First-principles data

rock-salt lead sulfide, (110) surface, 6.3 Å thin film by r2SCAN+rVV10 → surface energy 0.8 J/m²